Computed values

(10$\bar{1}$0)-oriented PdNiF$_6$ surface (space group R$\bar{3}$), 5.7-Å-thick slab / HSE12 / magnetic moment: 0.12 μ_B/atom
(1 1 0)-oriented VCrFeSi surface (space group F$\bar{4}$3m), 8.0-Å-thick slab / rMS-RPBEl (remark: doubtful) / magnetic moment: 0.50 μ_B/atom
(1 1 0)-oriented Mn$_2$CoZn surface (space group P4mm), 4.0-Å-thick slab / DFT-r2SCAN / magnetic moment: 2.20 μ_B/atom
NiFe2Se4 (space group C2/m), (001) surface, 5.2 Å film / DFT-r2SCAN (remark: doubtful) / magnetic moment: 0.49 μ_B/atom
Y5AuTe4, (001)-oriented film, approximately 9 Å thick, indexed in the ordered unit cell, with Gd on the outermost Y sites / HISS / magnetic moment: 2.48 μ_B/atom
Pd2CeSi2(100) surface (space group I4/mmm), film thickness 4.1 Å / DFT-r2SCAN / magnetic moment: 0.18 μ_B/atom
SrCuO$_2$, (100)-oriented slab, thickness ≈ 9 Å, Co substituted for the outermost Cu / DFT-PBEsol / magnetic moment: 0.19 μ_B/atom
MgPt$_2$Ni (space group I4/mmm) / r²SCAN+rVV10 / magnetic moment: 0.34 μ_B/atom
samarium oxyfluoride (SmOF) (space group Pnma), (0 0 1)-oriented surface, 3.4-Å-thick slab / DFT-PBEsol / magnetic moment: 1.67 μ_B/atom
(1 0 0)-oriented Mn$_3$Ga$_2$Al$_2$ surface (space group C2/m), 12.1-Å-thick slab / DFT-PBEsol / magnetic moment: 1.01 μ_B/atom
V$_3$Fe$_2$ (space group P4/mmm) / DFT (LDA) / magnetic moment: 0.24 μ_B/atom
(1 0 1)-oriented ZrCo$_2$Ni$_4$ surface (space group I4/mmm), 7.3-Å-thick slab / HISS / magnetic moment: 0.90 μ_B/atom
RuNaRb2F6(110) surface (space group Fm-3m), film thickness 12.0 Å / r²SCAN+D3(BJ) / magnetic moment: 0.10 μ_B/atom
Mg$_2$VI$_6$ (space group P$\bar{3}$1m), atomically thin sheet, 1-layer-thick film / r²SCAN+D3(BJ) / magnetic moment: 0.33 μ_B/atom
(10$\bar{1}$0)-oriented MnNiSe$_2$ surface (space group P$\bar{3}$m1), 9.4-Å-thick slab / r²SCAN+rVV10 / magnetic moment: 1.60 μ_B/atom
NdCoSi$_3$ (space group I4mm) / v2-sregTM / magnetic moment: 0.66 μ_B/atom